| crystal | method | remark | work of separation [J/m^2] |
|---|---|---|---|
| Fm-3m NiSi2(110) on Pmc21 AlGaN2(100) [wurtzite (11-20)] | r²SCAN+rVV10 | this method failed a lab check: work of separation | 2.13 |
| Pm-3m SrHg(100) on R-3m CuCrO2(1-102) | r²SCAN+rVV10 | this method failed a lab check: work of separation | 1.58 |